Calculated properties

Calculations on GaIn6P3As4 (space group R3m, rhombohedral) with MACE-MPA-0+D3(BJ) (machine-learned potential) yield a bulk modulus of 64 GPa. Calculations on Ga6P5Sb (space group Cm, monoclinic) with MACE-MPA-0 (machine-learned potential) yield a bulk modulus of 68 GPa. With rVV10, we obtain for ordered Zr0.75Ti0.25Se2 (space group R-3m, rhombohedral) a bulk modulus of 34 GPa. With PBEsol, we obtain for SnAl2Sr3O9 (space group P-3m1, trigonal) a bulk modulus of 158 GPa. With r2SCAN, we obtain for Mo4WNb2Ta (space group P2/m, monoclinic) a bulk modulus of 245 GPa. With MACE-MPA-0 (machine-learned potential), we obtain for MoW2Ta2 (space group R-3m, rhombohedral) a bulk modulus of 300 GPa. With EAM (force field), we obtain for Al10Co4TiTa (space group C2/m, monoclinic) a bulk modulus of 111 GPa. With PET-OMat-S (machine-learned potential), we obtain for InCdSbSe (space group R3m, rhombohedral) a bulk modulus of 37 GPa. Calculations on RhCoNb6 (space group Pm-3, cubic) with PBEsol yield a bulk modulus of 213 GPa. Calculations on Na2LaSbTe2S2 (space group P2/m) with PET-OMAD-S (machine-learned potential) yield a bulk modulus of 23 GPa. With r2SCAN, we obtain for ordered Hf0.5Ti0.5ZrO (space group Pm, monoclinic) a bulk modulus of 178 GPa. Calculations on AlCoMn2 (space group P4mm, tetragonal) with PBEsol (remark: doubtful) yield a bulk modulus of 192 GPa. With PET-OMat-S (machine-learned potential), we obtain for ordered Ta0.5Nb0.5WMo2 (space group P2/m, monoclinic) a bulk modulus of 246 GPa. With MACE-MPA-0 (machine-learned potential), we obtain for Sr8Bi3SbO2 (space group Amm2) a bulk modulus of 40 GPa. Calculations on Y3Ge2 (space group P4/mbm, tetragonal) with SevenNet-l3i5 (machine-learned potential) yield a bulk modulus of 71 GPa. Calculations on Sr2YAgSe4 (space group P2/m) with PBEsol yield a bulk modulus of 56 GPa.